DFT results

## Mo2N in I41/amd, tetragonal, Al diffusing interstitially
HSE06 on r²SCAN geometries results
remark: not checked against measurements; the host's order may not be its lowest; the perfect host can distort, which makes this less sure; a lower, rearranged form of the interstitial may be missing; a lower, disordered structure isn't counted; a hybrid on so coarse a k-mesh is unreliable in a metal
3D migration barrier: 0.44 eV

## SrTiO3 (perovskite, 4 f.u. cell, 1 Ba in place of Sr), (001) film clamped to the lattice of SrMoO3, space group Pm, pseudocubic axes a ≤ b
DFT-LDA results
remark: the same calculation in r2SCAN+rVV10 missed its lab check; for one orientation of the dopants; the cell is polar, so this may be a frozen ferroelectric's response; r2SCAN+rVV10 missed a lab check of how strain shifts anatase's soft mode; omits the quantum motion that keeps real SrTiO3 non-polar
a-axis soft-mode frequency: 102 cm-1
soft-mode frequency along the b axis: 102 cm-1
soft TO mode frequency for E ∥ c: 98 cm-1
Δε_soft/ε_ion along a: 0.19
fraction of the b-axis ionic permittivity due to the soft mode: 0.13
soft-mode fraction of the ionic dielectric constant along c: 0.24